parallel-stacked bilayer WS2 in AbA AbA registry (under a vertical pressure of 0.5 GPa, sites lettered from the bottom, anions in capitals) was studied in rev-vdW-DF2 (remark: not checked against measurements; sensitive to the choice of valence shells), where its energy (enthalpy) relative to AbA BcB stacking equals 84.25 meV per unit cell and its interlayer spacing between the facing atomic planes equals 3.570 Å. Within HSE06-D3(BJ) on r2SCAN+rVV10 geometries, parallel-stacked bilayer WSe2 in AbA AbA registry (under a vertical pressure of 0.5 GPa, sites lettered from the bottom, anions in capitals) (remark: not checked against measurements; sensitive to the layer spacing, which this method didn't relax) is found to have an energy (enthalpy) relative to AbA BcB stacking of 156.30 meV per unit cell. a parallel bilayer of MoSe2 in AbA AbA stacking (under a vertical pressure of 4 GPa, sites lettered from the bottom, anions in capitals) was studied in r2SCAN+rVV10 (remark: not checked against measurements), where its energy (enthalpy) relative to AbA BcB stacking equals 207.85 meV per unit cell and its interlayer spacing between the facing atomic planes equals 3.462 Å.